| Formula | Symmetry | Theory | Result |
|---|---|---|---|
| Nb6WC2N5 | No. 156 | MACE-MPA-0 (machine-learned potential) | C44 83.86 GPa |
| ordered InP0.5As0.5 | No. 166 | PET-OMat-S (machine-learned potential) | C44 37.73 GPa; Poisson's ratio from the Hill-averaged bulk and shear moduli 0.298; polycrystalline longitudinal sound velocity 3.950 km s⁻¹; transverse elastic wave velocity in the polycrystal 2.118 km s⁻¹; Debye temperature (elastic) 249.6 K |